| Crystal | Space group | Case | Theory | Remark | Energy of formation [eV] |
|---|---|---|---|---|---|
| Mg-Ru-Ir-Sn compound MgRuIrSn | F-43m, #216 | neutral Ru on the Mg site, 32-atom cell, from the pure elements | PBEsol | - | 1.91 |
| WRh5 | P-62m | neutral Rh-on-W antisite, 36-atom cell, Rh-rich | r²SCAN | - | 0.06 |
| MgCuAs (magnesium copper arsenide) | Pnma, #62 | neutral Mg monovacancy (8-fold site), 48-atom cell, from the pure elements | HSE06 | doubtful: it includes the strain energy of another functional's geometry | 1.56 |
| MnPd9Ga2 | P4/mmm | neutral Mn-on-Pd antisite (site 2 of 4), 48-atom cell, from the pure elements | PBEsol | not the ground state | -0.05 |
| Zr2Sn | I4/mcm | neutral Zr vacancy, 24-atom cell, Zr-rich | r²SCAN+SOC | - | 3.32 |
| Mg-Pt-Pd-Au compound Mg₄Pt₂PdAu | R-3m, #166 | neutral Mg monovacancy (14-fold site), 32-atom cell, from the pure elements | TM | doubtful: it includes the strain energy of another functional's geometry | 2.87 |
| Ti-Cr-Ir compound Ti₂CrIr | P4/mmm, #123 | neutral Ti on the Ir site, 32-atom cell, from the pure elements | BLYP | doubtful: it includes the strain energy of another functional's geometry | 2.56 |
| Li2MnI5 | Cm | neutral Li vacancy, 32-atom cell, from the pure elements | PBEsol | - | 2.86 |
| YRhPt2 | P4/mmm | neutral Pt vacancy, 32-atom cell, from the pure elements | HSE06 | doubtful: it includes the strain energy of another functional's geometry | 2.17 |
| Tl2HgSiTe4 | I-42m | neutral Si vacancy, 32-atom cell, from the pure elements | PBEsol | - | 1.92 |
| Zr-Ag-Zn-Sn compound ZrAgZnSn | Pmmm, #47 | neutral Zr monovacancy, 32-atom cell, from the pure elements | PET-OMat-S (machine-learned potential) | - | 2.08 |
| Pd₈Zn₂Se (palladium zinc selenide) | P4/mmm, #123 | neutral Pd on the Se site, 44-atom cell, from the pure elements | r²SCAN | - | 2.44 |
| SnTi₄SiN₂ | P-6m2, #187 | neutral Si on the Sn site, 32-atom cell, from the pure elements | HSE06 | doubtful: it includes the strain energy of another functional's geometry | -0.32 |
| La₂PtSi₂ (lanthanum platinum silicide) | C2/m, #12 | neutral Pt monovacancy, 30-atom cell, from the pure elements | PET-OMat-S (machine-learned potential) | - | 2.70 |
| MgRh4ZnGa2 | P4/mmm | neutral Rh-on-Zn antisite, 32-atom cell, from the pure elements | PBEsol | - | 1.78 |
| Ca-Mg-Sn compound CaMg₄Sn₃ | P4/mmm, #123 | neutral Ca on the Sn site (8-fold site), 32-atom cell, from the pure elements | PET-OMAD-S (machine-learned potential) | - | 3.28 |
| Rh-Zn compound RhZn₁₅ | P312, #149 | neutral interstitial B, 48-atom cell, Rh-rich | HSE06 | doubtful: it includes the strain energy of another functional's geometry | 2.54 |
| SrCsSbBr₆ | P312, #149 | neutral Br monovacancy, 27-atom cell, from the pure elements | SOGGA | doubtful: it includes the strain energy of another functional's geometry | 2.66 |
| Ta-Pt-Zn compound TaPt₄Zn₃ | P4/mmm, #123 | neutral Pt monovacancy (next to 4 Pt, 4 Ta and 4 Zn), 32-atom cell, from the pure elements | r²SCAN | - | 2.61 |
| Zr₃SnTe₈ (zirconium tin telluride) | P6₃mc, #186 | neutral interstitial Te, 24-atom cell, from the pure elements | HSE06 | doubtful: it includes the strain energy of another functional's geometry | -0.16 |
| In4Al4P3As5 | Cm | neutral In-on-Al antisite (next to 4 As), 32-atom cell, from the pure elements | PET-OMat-S (machine-learned potential) | - | 0.70 |
| Sn2Ge13Si | Cm | neutral Ge vacancy (site 11 of 13), 32-atom cell, from the pure elements | r²SCAN | - | 1.84 |
| Zr-Au-Al compound ZrAuAl₂ | P4/mmm, #123 | neutral Al on the Au site, 32-atom cell, from the pure elements | PBEsol | - | -0.01 |
| Cd2GeSe4 | I-4 | neutral O interstitial, 35-atom cell, from the pure elements | r²SCAN+D3(BJ) | - | -0.48 |
| La5Pb3Se | P63/mcm | neutral Pb vacancy, 36-atom cell, from the pure elements | optB88-vdW | - | 2.85 |
| Zr-Ru-Zn compound Zr₂RuZn₃ | R-3m, #166 | neutral Zr on the Ru site, 24-atom cell, from the pure elements | HSE06 | doubtful: it includes the strain energy of another functional's geometry | 1.28 |
| KCaAs (potassium calcium arsenide) | P4/nmm, #129 | neutral interstitial K, 24-atom cell, from the pure elements | r²SCAN+D3(BJ) | doubtful: it includes the strain energy of another functional's geometry | 1.20 |
| NbWS₄ (niobium tungsten sulfide) | P1, #1 | neutral Nb monovacancy, 36-atom cell, from the pure elements | HSE06+D3(BJ) | doubtful: it includes the strain energy of another functional's geometry | 8.07 |
| Sr-Ga compound Sr₂Ga₃ | Cmcm, #63 | neutral Sr monovacancy (7-fold site), 50-atom cell, Sr-rich | r²SCAN+SOC | doubtful: it includes the strain energy of another functional's geometry | 2.46 |
| K-Na-Tl compound K₈Na₃Tl₁₃ | R-3m, #166 | neutral K monovacancy (16-fold site), 24-atom cell, from the pure elements | PBEsol | - | 1.00 |
| In₃Se₂S₂ | R3m, #160 | neutral S monovacancy (site 1 of 2), 28-atom cell, from the pure elements | PBEsol | - | 1.32 |
| YScInN₃ (yttrium scandium indium nitride) | Imm2, #44 | neutral Sc on the Y site, 30-atom cell, from the pure elements | PBEsol | - | -0.32 |